Relaxed structures from a DFT study of the etch step (*NH)2(*O)Si(OH) + HF(g) + HF(g) → (*NH)2(*O)SiF + HF(g) + H2O(g) (HF replacing OH, with a second HF as the proton's relay) on amorphous Si2N2O with 1.7 NH2, 3.4 OH and 3.4 NH per nm²

They can include metastable forms, forms that only their symmetry keeps from distorting, and reference structures, such as a clean host or a free molecule. Many lattices were held, and may come from another functional. Learned potentials proposed many of the starting structures, and made any amorphous part.

A slab (2 F, 26 H, 38 N, 18 O and 35 Si atoms), relaxed in r2SCAN+rVV10 with the first 43 atoms held:
119
Lattice="10.922 0 0 0.0679 10.7905 0 0 0 27.5" pbc="T T F"
H 0.708 9.594 6
H 10.115 7.177 6.79
N 0.896 10.101 6.853
H 7.609 5.787 6.981
H 4.85 7.588 7.139
H 3.106 3.447 7.18
H 0.412 4.178 7.151
H 6.426 8.573 7.28
H 3.903 5.499 7.486
H 7.761 3.693 7.649
O 9.733 1.228 7.785
H 4.053 0.94 7.923
N 7.094 8.241 7.956
Si 10.594 10.637 7.956
N 2.712 3.195 8.079
Si 4.576 6.609 8.206
Si 7.427 6.565 8.23
Si 10.137 7.73 8.165
N 9.49 9.339 8.226
N 7.232 0.273 8.261
Si 1.631 9.395 8.302
H 3.095 9.39 8.338
N 7.762 3.069 8.437
Si 1.142 3.917 8.402
H 6.286 0.528 8.525
Si 8.35 1.501 8.583
N 0.922 7.84 8.628
Si 3.59 1.934 8.909
Si 7.85 9.495 8.861
N 6.018 6.035 9.082
N 8.939 6.819 9.06
N 0.775 10.541 9.269
N 3.588 7.161 9.469
O 0.424 2.97 9.571
N 1.164 5.246 9.554
Si 1.85 6.815 9.665
O 4.874 2.335 9.835
O 2.588 1.441 10.069
Si 8.107 3.356 10.133
N 8.503 1.684 10.305
N 9.365 4.446 10.44
Si 9.002 6.091 10.548
Si 0.161 4.258 10.594
Si 1.459 0.44 10.606
N 7.647 9.66 10.612
Si 6.164 5.468 10.731
N 6.684 3.828 10.957
Si 3.836 7.177 11.186
Si 7.762 0.539 11.252
Si 5.555 2.574 11.296
O 10.345 6.599 11.282
N 2.106 7.256 11.346
O 2.46 10.039 11.266
N 7.523 6.314 11.392
O 4.797 5.891 11.5
N 0.432 1.041 11.881
N 6.263 1.112 11.974
N 0.14 9.107 12.043
O 4.395 8.377 12.134
Si 1.811 8.784 12.06
O 4.581 3.372 12.307
N 0.428 4.011 12.321
Si 7.967 9.212 12.32
Si 10.438 7.64 12.536
N 8.8 10.733 12.528
Si 10.467 10.607 12.66
Si 0.832 2.408 12.875
Si 8.013 6.43 13.031
N 8.842 7.921 12.959
N 2.451 2.217 13.332
Si 5.93 0.161 13.447
N 6.65 9.328 13.428
Si 3.661 3.375 13.617
Si 10.758 5.076 13.696
N 9 5.156 13.727
N 0.375 6.742 13.687
N 2.307 8.683 13.711
Si 3.984 8.961 13.66
N 4.324 10.669 13.763
O 3.167 4.803 14.167
O 10.913 2.125 14.279
N 6.911 6.472 14.318
O 10.727 10.443 14.283
Si 3.249 1.113 14.411
O 6.642 1.01 14.689
O 6.768 3.757 14.719
Si 6.447 8.113 14.736
Si 1.377 7.67 14.769
N 4.389 2.397 14.854
N 4.77 8.181 14.937
Si 7.75 5.058 14.954
Si 0.343 0.832 15.221
Si 6.028 2.413 15.201
N 0.576 4.572 15.154
H 4.255 7.435 15.402
N 2.026 0.643 15.506
H 0.307 3.671 15.522
Si 2.206 5.006 15.517
H 10.741 9.046 15.488
N 2.345 6.685 15.781
O 0.489 8.472 15.885
O 7.327 8.636 16.014
H 2.294 10.712 16.192
N 8.346 4.967 16.548
H 9.625 0.424 16.636
O 10.481 0.864 16.642
H 9.326 5.214 16.646
O 2.61 4.119 16.793
H 2.194 6.937 16.754
H 7.16 8.094 16.797
N 6.376 2.467 16.983
H 7.347 2.766 17.128
H 3.506 4.224 17.185
H 7.793 5.457 17.246
H 5.77 3.273 17.41
F 6.015 6.522 17.385
H 6.212 1.596 17.481
H 5.547 5.643 17.573
F 5.02 4.438 17.757

A slab (24 H, 38 N, 18 O and 35 Si atoms), relaxed in r2SCAN+rVV10 with the first 43 atoms held:
115
Lattice="10.922 0 0 0.0679 10.7905 0 0 0 27.5" pbc="T T F"
H 0.708 9.594 6
H 10.115 7.177 6.79
N 0.896 10.101 6.853
H 7.609 5.787 6.981
H 4.85 7.588 7.139
H 3.106 3.447 7.18
H 0.412 4.178 7.151
H 6.426 8.573 7.28
H 3.903 5.499 7.486
H 7.761 3.693 7.649
O 9.733 1.228 7.785
H 4.053 0.94 7.923
N 7.094 8.241 7.956
Si 10.594 10.637 7.956
N 2.712 3.195 8.079
Si 4.576 6.609 8.206
Si 7.427 6.565 8.23
Si 10.137 7.73 8.165
N 9.49 9.339 8.226
N 7.232 0.273 8.261
Si 1.631 9.395 8.302
H 3.095 9.39 8.338
N 7.762 3.069 8.437
Si 1.142 3.917 8.402
H 6.286 0.528 8.525
Si 8.35 1.501 8.583
N 0.922 7.84 8.628
Si 3.59 1.934 8.909
Si 7.85 9.495 8.861
N 6.018 6.035 9.082
N 8.939 6.819 9.06
N 0.775 10.541 9.269
N 3.588 7.161 9.469
O 0.424 2.97 9.571
N 1.164 5.246 9.554
Si 1.85 6.815 9.665
O 4.874 2.335 9.835
O 2.588 1.441 10.069
Si 8.107 3.356 10.133
N 8.503 1.684 10.305
N 9.365 4.446 10.44
Si 9.002 6.091 10.548
Si 0.161 4.258 10.594
Si 1.459 0.439 10.607
N 7.65 9.655 10.613
Si 6.161 5.463 10.727
N 6.686 3.827 10.955
Si 3.834 7.175 11.189
Si 7.762 0.536 11.25
Si 5.566 2.564 11.292
O 10.337 6.603 11.292
N 2.103 7.255 11.348
O 2.452 10.035 11.27
N 7.521 6.309 11.382
O 4.793 5.885 11.497
N 0.432 1.041 11.883
N 6.262 1.103 11.96
O 4.393 8.371 12.143
Si 1.805 8.78 12.065
N 0.133 9.106 12.061
O 4.605 3.357 12.317
N 0.42 4.017 12.324
Si 7.954 9.215 12.329
Si 10.42 7.642 12.548
N 8.797 10.732 12.531
Si 10.463 10.611 12.666
Si 0.831 2.414 12.87
Si 7.992 6.416 13.023
N 8.82 7.915 12.97
N 2.449 2.228 13.331
N 6.636 9.345 13.434
Si 5.926 0.192 13.459
Si 3.676 3.371 13.614
Si 10.747 5.079 13.704
N 0.363 6.746 13.698
N 2.309 8.682 13.716
Si 3.987 8.98 13.661
N 8.986 5.165 13.752
N 4.311 10.689 13.758
O 3.174 4.818 14.118
O 10.905 2.14 14.271
N 6.848 6.442 14.268
O 10.722 10.456 14.293
Si 3.241 1.126 14.419
O 6.605 1.055 14.678
Si 6.446 8.095 14.713
Si 1.374 7.675 14.772
N 4.353 2.423 14.903
O 6.805 3.733 14.929
Si 7.724 5.074 14.979
N 4.774 8.216 14.955
Si 0.329 0.855 15.224
N 0.593 4.577 15.156
Si 5.996 2.392 15.399
H 4.247 7.467 15.401
N 2.011 0.664 15.517
H 0.336 3.668 15.512
Si 2.234 5.012 15.473
H 10.776 9.089 15.493
N 2.343 6.68 15.78
O 0.491 8.479 15.892
O 7.358 8.477 16.016
H 2.276 10.716 16.186
H 7.83 7.721 16.393
H 3.407 3.448 16.506
N 8.335 5.377 16.538
H 9.556 0.62 16.62
O 10.474 0.91 16.646
H 9.338 5.478 16.639
O 2.774 4.147 16.734
H 2.208 6.923 16.757
N 6.118 2.355 17.099
H 7.913 4.976 17.362
H 7.037 2.467 17.506
H 5.622 1.632 17.603

A slab (2 F, 26 H, 38 N, 18 O and 35 Si atoms), relaxed in r2SCAN+rVV10 with the first 43 atoms held:
119
Lattice="10.922 0 0 0.0679 10.7905 0 0 0 27.5" pbc="T T F"
H 0.708 9.594 6
H 10.115 7.177 6.79
N 0.896 10.101 6.853
H 7.609 5.787 6.981
H 4.85 7.588 7.139
H 3.106 3.447 7.18
H 0.412 4.178 7.151
H 6.426 8.573 7.28
H 3.903 5.499 7.486
H 7.761 3.693 7.649
O 9.733 1.228 7.785
H 4.053 0.94 7.923
N 7.094 8.241 7.956
Si 10.594 10.637 7.956
N 2.712 3.195 8.079
Si 4.576 6.609 8.206
Si 7.427 6.565 8.23
Si 10.137 7.73 8.165
N 9.49 9.339 8.226
N 7.232 0.273 8.261
Si 1.631 9.395 8.302
H 3.095 9.39 8.338
N 7.762 3.069 8.437
Si 1.142 3.917 8.402
H 6.286 0.528 8.525
Si 8.35 1.501 8.583
N 0.922 7.84 8.628
Si 3.59 1.934 8.909
Si 7.85 9.495 8.861
N 6.018 6.035 9.082
N 8.939 6.819 9.06
N 0.775 10.541 9.269
N 3.588 7.161 9.469
O 0.424 2.97 9.571
N 1.164 5.246 9.554
Si 1.85 6.815 9.665
O 4.874 2.335 9.835
O 2.588 1.441 10.069
Si 8.107 3.356 10.133
N 8.503 1.684 10.305
N 9.365 4.446 10.44
Si 9.002 6.091 10.548
Si 0.161 4.258 10.594
Si 1.454 0.443 10.609
N 7.655 9.659 10.609
Si 6.161 5.465 10.728
N 6.687 3.828 10.957
Si 3.829 7.172 11.187
Si 7.769 0.539 11.258
Si 5.559 2.573 11.292
O 10.334 6.606 11.294
N 2.098 7.254 11.346
O 2.447 10.032 11.263
N 7.526 6.304 11.389
O 4.795 5.888 11.496
N 0.43 1.042 11.889
N 6.266 1.114 11.969
O 4.386 8.366 12.141
Si 1.797 8.781 12.06
N 0.127 9.107 12.073
O 4.585 3.379 12.291
N 0.411 4.022 12.329
Si 7.966 9.207 12.312
N 8.797 10.725 12.538
Si 10.425 7.637 12.557
Si 10.468 10.616 12.693
Si 0.825 2.419 12.878
Si 8.008 6.413 13.027
N 8.824 7.912 12.978
N 2.447 2.239 13.322
Si 5.909 0.157 13.425
N 6.626 9.318 13.391
Si 3.677 3.376 13.608
Si 10.758 5.069 13.736
N 0.363 6.738 13.707
N 2.297 8.681 13.708
Si 3.968 8.972 13.653
N 4.301 10.674 13.723
N 8.983 5.165 13.801
O 3.209 4.821 14.151
N 6.824 6.431 14.244
O 10.896 2.153 14.273
O 10.726 10.476 14.314
Si 3.24 1.12 14.391
O 6.614 0.936 14.706
Si 6.426 8.083 14.667
N 4.399 2.387 14.827
O 6.835 3.655 14.829
Si 1.367 7.685 14.776
Si 7.651 5.058 14.947
N 4.768 8.219 14.949
N 0.637 4.564 15.168
Si 0.33 0.886 15.255
Si 6.018 2.33 15.293
H 4.234 7.484 15.414
N 2.025 0.646 15.481
Si 2.259 5.034 15.499
H 10.789 9.122 15.513
H 0.348 3.691 15.585
N 2.363 6.713 15.774
O 0.491 8.487 15.895
O 7.403 8.393 15.951
H 7.621 9.317 16.107
H 2.298 10.748 16.196
N 7.861 5.326 16.649
O 10.544 0.939 16.684
H 2.195 6.945 16.749
O 2.763 4.198 16.792
H 9.811 1.56 16.894
H 8.208 6.257 16.869
N 6.316 2.216 17.029
H 3.674 4.379 17.068
H 8.422 4.609 17.115
H 7.606 2.402 17.201
H 6.493 5.15 17.16
F 8.689 2.67 17.274
H 6.025 1.334 17.442
F 5.52 4.909 17.438
H 5.864 2.981 17.536
